Calculated properties

trigonal FeCo3 (No. 164)
functional: SevenNet-l3i5 (machine-learned potential)
formation energy: 0.02 eV/atom

trigonal CoCu3In6 (No. 156)
functional: HSE06 hybrid DFT
density of states within about 0.4 eV of the Fermi level: 0.229 states/eV per atom

orthorhombic Zn2AgF5 (No. 63)
functional: r2SCAN meta-GGA
computed band gap: 1.88 eV

tetragonal Au2Sn(101) surface (No. 139), 10.2 Å thick
functional: r2SCAN meta-GGA
density of states within about 0.2 eV of the Fermi level: 0.343 states/eV per atom

W3SeS5 (Cm)
functional: GFN1-xTB (tight binding)
remark: doubtful: it relaxed to a cell whose proportions differ from the given one's by over 8%
volume: 17.2 Å³/atom

tetragonal Hf2Pt2InSb(110) surface (No. 122), 4.5 Å thick
functional: mBEEF
electron affinity: 4.14 eV

orthorhombic Y3Ir(100) surface (No. 62), 10.7 Å thick
functional: GGA-PBEsol
density of states within about 0.2 eV of the Fermi level: 1.375 states/eV per atom

orthorhombic FePt3Ni4(010) surface (No. 71), 3.7 Å thick
functional: HSE06 hybrid DFT
magnetic moment: 1.11 μB/atom

rhombohedral Hf6ZrCN6 (No. 160), neutral vacancy on the nitrogen sublattice (VN) (site 3 of 6), 56 atoms per supercell
functional: r2SCAN meta-GGA
mean outward shift of the defect site's first shell of neighbours: 0.022 Å
largest shift of a host atom: 0.036 Å

orthorhombic Ni3CuAl4 (No. 47), neutral vacancy on the aluminum sublattice (VAl) (next to 4 Cu and 4 Ni), 32-atom supercell, referenced to the pure elements
functional: PET-OMat-S (machine-learned potential)
formation energy: 1.64 eV

rhombohedral Fe3AlGe (No. 166)
functional: HSE06 hybrid DFT
remark: doubtful: it includes the strain energy of another functional's geometry
formation energy: 0.04 eV/atom

tetragonal MgTi2Nb(110) surface (No. 123), 9.3 Å thick
functional: r2SCAN meta-GGA
density of states within about 0.2 eV of the Fermi level: 1.347 states/eV per atom

triclinic W6Mo3Cr3C7N5 (No. 1)
functional: vdW-DF2
density of states within about 0.4 eV of the Fermi level: 0.337 states/eV per atom

Pb2Cd6Se4TeS3 (Fmm2)
functional: HSE06 hybrid DFT
computed band gap: 1.70 eV

Na2Ga2GeS6 (Fdd2), neutral S vacancy (site 3 of 3), 44-atom cell, from the pure elements
functional: r2SCAN meta-GGA
formation energy: 1.82 eV

orthorhombic ordered LaSe0.5S0.5Te2 (No. 38), two-dimensional (2D) nanosheet, 1 layer thick
functional: rVV10
remark: doubtful
cleavage energy: 0.48 J/m2